DFT results

r²SCAN run on a-InGaZnO₄ (low density, 5.24 g/cc), Zn atom (bonded to 4 O; 3.16 Å from the defect) at an O vacancy holding one H (charge -1; as H on metal; the missing O was bonded to 1 In, 1 Ga and 1 Zn; nearest metals In at 1.5 Å, Ga at 1.7 Å, Zn at 1.9 Å, Zn at 3.4 Å and Zn at 3.4 Å) (remark: not checked against measurements; a learned potential made the glass; metals trap two of the electrons, and in HSE06 such forms are almost never as stable as charge +1; without the cell's charged background, about 0.2 eV higher per unit of positive charge; with the core hole its sign may differ) finished: initial-state Zn 1s binding-energy shift (relative to its element's mean in the defect-free film) = 0.08 eV, initial-state Zn 1s binding-energy shift (relative to the same atom without the defect) = 0.01 eV